At the r²SCAN level, H migration by the interstitial mechanism in ZrC [Fm-3m] (at the highest saddle for diffusion in three dimensions, H next to 4 C and 4 Zr) (remark: rough, from a coarse k-mesh) shows a relaxation volume of 1.5 Å³. According to r²SCAN, O trapped at a vacancy in Pd [Fm-3m] (O next to 3 Pd) (remark: run without spin, though r2SCAN would give the crystal moments; rough, from a coarse k-mesh) has a relaxation volume of 0.8 Å³. At the r²SCAN level, Mg replacing Ru in ruthenium aluminide [No. 221] shows an Ω$_{rel}$ (supercell size: 216 sites) of 5.7 Å³, a separation between the defect atom and its nearest Al neighbour of 2.73 angstrom and a QTAIM charge of the Mg defect atom of 1.57 e. At the DD-r²SCAN level, N on O's site in alpha-quartz SiO2 [P3221] (in its lowest form at each charge) (remark: not checked against measurements) shows a relaxation volume ΔV$_{rel}$ of the 0 charge state of 3.1 Å³. At the r²SCAN level, a H interstitial defect in ruthenium [No. 194] shows an Ω$_{rel}$ (supercell size: 216 sites) of 2.3 Å³, a separation between the defect atom and its nearest Ru neighbour of 1.93 angstrom and a QTAIM charge of the H defect atom of -0.23 e. At the HSE06 level, a pair made of a H interstitial defect and a N vacancy defect in beta-silicon nitride (in its lowest form at each charge) (remark: not checked against measurements) shows a relaxation volume ΔV$_{rel}$ of the +2 charge state, Fermi energy at the valence band edge of 3.1 Å³, an Ω$_{rel}$ for q = +2 with E$_{F}$ at the conduction-band minimum of 7.6 Å³, a dΔE_f/dε for (001) in-plane biaxial strain (positive in tension), q = +2, ε$_{F}$ = 0 at the VBM of -153 meV/%, a dE_f/dε for uniaxial stress ∥ [100] (ε > 0 in tension, q = +2, E$_{F}$ = E$_{VBM}$, min. over orientations) of -58 meV/% and a max. dE_f/dε over orientations (uniaxial stress ∥ [100], tensile ε > 0, q = +2, E$_{F}$ = E$_{VBM}$) of -16 meV/%. At the HSE06 level, Cu replacing Si in 4H-silicon carbide [No. 186] (in its lowest form at each charge) (remark: not checked against measurements) shows a relaxation volume ΔV$_{rel}$ of the -2 charge state, Fermi energy at the valence band edge of 4.9 Å³, an Ω$_{rel}$ for q = -2 with E$_{F}$ at the conduction-band minimum of 4.1 Å³, a dΔE_f/dε for (001) in-plane biaxial strain (positive in tension), q = -2, ε$_{F}$ = 0 at the VBM of -35 meV/%, a dE_f/dε for uniaxial stress ∥ [100] (ε > 0 in tension, q = -2, E$_{F}$ = E$_{VBM}$, min. over orientations) of -44 meV/% and a max. dE_f/dε over orientations (uniaxial stress ∥ [100], tensile ε > 0, q = -2, E$_{F}$ = E$_{VBM}$) of 21 meV/%. According to RPBE, Mn on Ti's site in C54 TiSi2 [Fddd] (remark: not checked against measurements) has a relaxation volume of -8.7 Å³, a solute local moment of 0.0 Bohr magnetons, a change in total magnetic moment due to the defect of 0.0 Bohr magnetons, a slope of the defect formation energy versus biaxial strain in the (001) plane (tensile positive) of 119 meV/% and a dE_f/dε (uniaxial stress ∥ [100], tensile ε > 0) of 58 meV/%. At the r²SCAN level, H$_\text{i}$ diffusion in vanadium nitride [No. 187] (at the highest saddle for diffusion along [001], H next to 1 N) (remark: rough, from a coarse k-mesh) shows a relaxation volume of 2.4 Å³. At the r²SCAN level, a pair made of a F interstitial defect and N replacing O in IGZO [No. 10] (with its cations ordered, in its lowest form at each charge) (remark: the pair may not be bound; not checked against measurements) shows a relaxation volume ΔV$_{rel}$ of the -1 charge state, Fermi energy at the valence band edge of 7.6 Å³ and an Ω$_{rel}$ for q = -1 with E$_{F}$ at the conduction-band minimum of 4.5 Å³. At the DD-r²SCAN level, an As antisite on the Ga site in ZB gallium arsenide (in its lowest form at each charge) shows a relaxation volume ΔV$_{rel}$ of the 0 charge state of 11.2 Å³, a strain derivative of the formation energy in charge state 0 under tensile biaxial strain in the (001) plane of -60 meV/% and a strain coefficient of the formation energy for uniaxial stress along [110], tension positive, charge state q = 0 of -29 meV/%. At the r²SCAN level, Si vacancy in Ru2Si [Pnma] shows an Ω$_{rel}$ (supercell size: 192 sites) of -5.7 Å³ and a separation between the vacancy center and the closest ruthenium atom of 2.29 angstrom.